Calculated properties

Within DFT (r2SCAN), the (001) surface of CaMnSi (P4/nmm) (Ca termination above Si) is found to have a surface relaxation Δz of the outer Ca atoms (relative to the slab center, outward positive) of -0.03 Å.

Within DFT (r2SCAN), the (110) surface of zircon-type HoPO4 (2 O termination above HoP) is found to have a surface relaxation Δz of the outer O atoms (relative to the slab center, outward positive) of 0.05 Å.

The (10-11) surface of Ni3Cu (R-3m) (ending in half a plane of Cu over Ni) was studied in DFT (r2SCAN), where its surface relaxation Δz of the outer Cu atoms (relative to the slab center, outward positive) equals -0.07 Å.

Within DFT (r2SCAN), the (01-12) surface of ScIn(BO3)2 (R-3) (a half layer of B2O2 termination above 2 O) is found to have a surface relaxation Δz of the outer O atoms (relative to the slab center, outward positive) of -0.24 Å and a surface relaxation Δz of the outer B atoms (relative to the slab center, outward positive) of -0.62 Å.

The (010) surface of Sr2Mn(PO4)(P2O7) (P2_1/c) (Sr (out of SrMnPO3) termination above O, O (out of PO3), O, PO2 (out of PO3), MnPO (out of SrMnPO) and 2 O) was studied in r²SCAN+U, where its surface relaxation Δz of the outer Sr atoms (relative to the slab center, outward positive) equals -0.38 Å.

The (010) surface of orthorhombic Fe3B (Pnma) (Fe termination above FeB) was studied in DFT (r2SCAN), where its surface relaxation Δz of the outer Fe atoms (relative to the slab center, outward positive) equals -0.12 Å.

The (10-11) surface of LaCr6S8 (R-3) (a half layer of La termination above S) was studied in DFT (r2SCAN), where its surface relaxation Δz of the outer La atoms (relative to the slab center, outward positive) equals -0.84 Å.

The (101) surface of Y2Ni3Si5 (Ibam) (Ni termination above Si) was studied in DFT (r2SCAN), where its surface relaxation Δz of the outer Ni atoms (relative to the slab center, outward positive) equals -0.31 Å.

Within r²SCAN+rVV10, the (110) surface of SbTeSe3 (P21/m) (ending in half a plane of Sb over Te) is found to have a surface relaxation Δz of the outer Sb atoms (relative to the slab center, outward positive) of -0.30 Å.

Within DFT (r2SCAN), the (010) surface of BaZnP2O7 (P-1) (ZnO2 termination above O) is found to have a surface relaxation Δz of the outer O atoms (relative to the slab center, outward positive) of -0.11 Å and a surface relaxation Δz of the outer Zn atoms (relative to the slab center, outward positive) of -0.48 Å.

Within r²SCAN+U, the (01-12) surface of BaCoO2 (P3_121) (O termination above O and Co) is found to have a surface relaxation Δz of the outer O atoms (relative to the slab center, outward positive) of -0.33 Å.

Within r²SCAN+rVV10, the (011) surface of Cs2MnSnTe4 (Fddd) (Cs termination above Te) is found to have a surface relaxation Δz of the outer Cs atoms (relative to the slab center, outward positive) of -0.23 Å.

The (110) surface of Ca2Ni3 (Cmce) (a half layer of Ni termination above CaNi) was studied in DFT (r2SCAN), where its surface relaxation Δz of the outer Ni atoms (relative to the slab center, outward positive) equals -0.36 Å.

The (001) surface of AgHg2AlS4 (I-42m) (a half layer of Hg termination above 2 S) was studied in DFT (r2SCAN), where its surface relaxation Δz of the outer Hg atoms (relative to the slab center, outward positive) equals -1.20 Å.

The (111) surface of Ba2CaRuO6 (Fm-3m) (a half layer of Ca termination above Ba) was studied in DFT (r2SCAN), where its surface relaxation Δz of the outer Ca atoms (relative to the slab center, outward positive) equals -0.18 Å.

Within DFT (r2SCAN), the (110) surface of Cr3Si4 (I4/mmm) (Cr3Si4 termination above Cr3Si4) is found to have a surface relaxation Δz of the outer Si atoms (relative to the slab center, outward positive) of 0.08 Å.